Computed values

## tetragonal (P42/nmc) Hf0.5Zr0.5O2:Cr with Cr at a cation-site fraction of 6.25% and compensating V_O at an O-site fraction of 1.56%, zero stress, one Hf15Zr15Cr2O63 special quasirandom structure (SQS)
HSE06 on r2SCAN+rVV10 geometries results
remark: not checked against measurements; the tetragonal cell is distorted, and is tetragonal only on average
highest filled level relative to the polar Pca21 phase's (aligned at the anions): 0.34 eV
lowest empty level relative to the polar Pca21 phase's (aligned at the anions): -0.12 eV

## hafnium oxide (HfO2) (Pca2_1, no. 29), tantalum substitutional on hafnium (Ta_Hf), total spin moment of 2 μB in the -1 charge state and 1 μB in the -2 charge state
HISS results
remark: one charge is never the lowest (negative U); from an extrapolated curve; such barriers missed their lab check, and real ones can be far lower
classical capture barrier from the configuration-coordinate curves (electron capture at charge -1): 0.31 eV
Marcus capture barrier (electron capture at charge -1): 0.17 eV

## monoclinic P21/c Hf0.5Zr0.5O2 with 3.12% cation-site Be doping and 1.56% of O sites vacant for charge compensation, polar-phase (001) in-plane lattice, ε_∥ = 0%, this phase in its lowest-energy epitaxial orientation, single quasirandom Zr16Hf15BeO63 supercell
r2SCAN+rVV10 results
density: 7.776 g/cm³
effective polar phonon frequency: 350 cm-1

## Ni3Al (Pm-3m), Cl migration by the interstitial mechanism, at the highest saddle for diffusion in three dimensions, Cl next to 3 Ni and 1 Al
r2SCAN results
remark: run without spin, though r2SCAN would give the crystal moments
shortest Cl-Ni distance: 1.95 Å
shortest Cl-Al distance: 2.20 Å
distance of Cl from the nearest ideal Ni site: 1.31 Å
length of Cl's hop: 2.17 Å

## PH2 on the (0001) surface of ruthenium
rev-vdW-DF2 results
shortest bond from adsorbate P to surface Ru: 2.31 Å
shortest bond from adsorbate H to surface Ru: 1.75 Å
longest P-H bond length within the adsorbate: 1.68 Å

## exchange reaction MoF6(g) + Al(CH3)2Cl(g) → MoClF5(g) + Al(CH3)2F(g)
r2SCAN-D4//ωB97X-D3(BJ) results
remark: not checked against measurements
transition-state enthalpy at 298 K (relative to the separated reactants, singlet path, step 2 of 2): 9.4 kJ/mol

## free-standing β-Ga2O3 (-201) slab (C2/m phase) with 6 cation layers, Miller indices referred to a 12.2 × 3.0 × 5.8 Å cell, under -2% biaxial strain, clean surfaces
r2SCAN on r2SCAN+rVV10 geometries results
remark: not checked against measurements
surface energy (mean of both faces, relative to the equally strained crystal): 1.23 J/m²
energy relative to the bulk β (C2/m) phase without strain: 303.8 meV per cation
energy of the equally strained crystal that it was cut from relative to the bulk β (C2/m) phase without strain: 28.0 meV per cation
magnitude of the difference between its faces' vacuum levels: 0.00 eV

## the gas-phase reaction Pt(CO)3(PEt3) → Pt(CO)2(PEt3) + CO
a collision-limit estimate on CCSD(T)//PBE0-D3(BJ) results
remark: not checked against measurements
log10 of an upper bound on the high-pressure rate constant in s⁻¹ (200 °C): 12.3

## layered h-GaN (constrained flat) with 18.8 cat.% Zn and charge-compensating nitrogen vacancies (6.25% of N sites), zero stress, one Ga39Zn9N45 special quasirandom structure (SQS)
HSE06 on r2SCAN+rVV10 geometries results
remark: this method missed its lab check
computed band gap (counting any defect levels): 1.42 eV

## the third intermediate in the aqueous cleavage of the Si-O bond of SiF2-O in the ring SiF2O(SiH2O)4 (a cluster model of SiO2) by HF2⁻, 3 further explicit waters, etchant at 1 mol/L, associative path; at this point: adduct
B3LYP-D4/C-PCM results
Si-O distance (bond to the leaving group): 1.928 Å

## SiO2(0001) (α-quartz, 9.7 geminal SiOH/nm²), etch step (*O)Si(OH)3 + H3PO4(g) → *OH + Si(OH)3(OPO(OH)2)(g) (H3PO4 breaking the last Si-O back bond; once the site has reacted with 1 H2O), simulation cell of 1.44 nm²
transition-state theory on HSE06-D3(BJ)//r2SCAN+rVV10 results
remark: r2SCAN+rVV10 missed its lab check on barriers; a barrierless path may exist; a higher saddle may lie on the way; the products lie above the transition state
log10 of the rate of crossing the barrier in s⁻¹ (from the gas at 1 Torr, per free site, 250 °C): -6.0
log10 of the rate of crossing the barrier in s⁻¹ (from the gas at 1 Torr, per free site, 600 °C): -4.5
log10 of the rate constant of crossing the barrier in s⁻¹ (from the adsorbed state, 25 °C): -14.7
log10 of the rate constant of crossing the barrier in s⁻¹ (from the adsorbed state, 250 °C): -3.9
log10 of the rate constant of crossing the barrier in s⁻¹ (from the adsorbed state, 600 °C): 1.9

## amorphous In-Ga-Zn oxide (In:Ga:Zn = 1:1:2), Zn atom (bonded to 4 O; 3.84 Å from the defect) at an O vacancy (charge 0; the missing O was bonded to 1 In, 1 Ga and 2 Zn; nearest metals Zn at 1.6 Å, In at 1.9 Å, Zn at 2.3 Å, Ga at 2.5 Å and Zn at 3.2 Å)
r2SCAN results
remark: not checked against measurements; a learned potential made the glass; it may ionize in a larger cell; includes a lasting rearrangement of the glass; with the core hole its sign may differ
initial-state Zn 1s binding-energy shift (relative to its element's mean in the defect-free film): 0.33 eV
initial-state Zn 1s binding-energy shift (relative to the same atom without the defect): 0.17 eV